formula & space group & method & result \\
\hline
Y4Ir7Ge6 & Im-3m & r2SCAN, with independent particles & film k at 193 nm 2.12; film n at 193 nm 1.88; thickness giving an optical density (OD) of 3 at a wavelength of 193 nm 50 nm \\
monoclinic AlNbO4 & C2/m, No. 12 & r2SCAN with the gap of HSE06, with independent particles & film k at 193 nm 0.75; film n at 193 nm 2.81 \\
SrMg2Ga2N4 & P4/m & r2SCAN with the gap of HSE06, with independent particles & film k at 193 nm 1.15; film n at 193 nm 2.33 \\
Hf2IrAl3 & Ama2, No. 40 & r2SCAN, with independent particles & film k at 193 nm 2.26; film n at 193 nm 2.12; thickness giving an optical density (OD) of 3 at a wavelength of 193 nm 46 nm \\
Zr5N4 & P-3m1, No. 164 & r2SCAN+D4, with independent particles & film k at 193 nm 1.61; film n at 193 nm 2.17 \\
SiTeS & P21/c, No. 14 & r2SCAN with the gap of HSE06, with independent particles & film k at 193 nm 1.59; film n at 193 nm 2.35 \\
TlNO3-III & Pnma & r2SCAN with the gap of HSE06, with independent particles & film k at 193 nm 0.82; film n at 193 nm 2.25 \\
Sc2WC3 & P3112, No. 151 & r2SCAN, with independent particles & film k at 193 nm 2.08; film n at 193 nm 1.84; thickness giving an optical density (OD) of 3 at a wavelength of 193 nm 51 nm \\
ScWMoB6 & P3m1, No. 156 & r2SCAN, with independent particles & film k at 193 nm 1.88; film n at 193 nm 2.00; thickness giving an optical density (OD) of 3 at a wavelength of 193 nm 56 nm \\
NaPb2IO6 & Pa-3 & r2SCAN with the gap of HSE06, with independent particles & film k at 193 nm 0.96; film n at 193 nm 2.69 \\
Pt4SeS3 & I-42m, No. 121 & r2SCAN with the gap of HSE06, with independent particles & film k at 193 nm 1.39; film n at 193 nm 2.23 \\
NdCd3P3 & P63/mmc, No. 194 & r2SCAN with the gap of HSE06, with independent particles & film k at 193 nm 2.38; film n at 193 nm 1.39 \\